Computed values

## monoclinic Ge3O8Si [C2], -0.8% isotropic strain within the (010) plane
GLLB-SC results
directionally averaged hole effective mass (harmonic mean): 3.403 m0

## tetragonal Cl6CsNaPb2 [P4/mmm]
DFT-PBE results
directionally averaged hole effective mass (harmonic mean): 0.188 m0

## tetragonal MnO6Sr2Zr [P4/mmm]
DFT (r2SCAN) results
remark: not the ground state; doubtful
directionally averaged hole effective mass (harmonic mean): 1.334 m0

## orthorhombic GeO8SiSn2 [Cmmm], pressure: 8 GPa
DFT-PBEsol results
directionally averaged hole effective mass (harmonic mean): 1.325 m0

## tetragonal MgO5Zn4 [I-4m2]
DFT (r2SCAN) results
directionally averaged hole effective mass (harmonic mean): 0.769 m0

## Pb2AsTaO6 [Amm2]
DFT-PBEsol results
directionally averaged hole effective mass (harmonic mean): 0.343 m0

## cubic calcium titanate [Pm-3m], lattice parameters set to PbTiO3 values
DFT (r2SCAN) results
remark: doubtful
directionally averaged hole effective mass (harmonic mean): 1.209 m0

## monoclinic Mo4Se3Te5 [Pm], -3% isotropic strain within the (001) plane
GLLB-SC results
remark: doubtful
directionally averaged hole effective mass (harmonic mean): 0.707 m0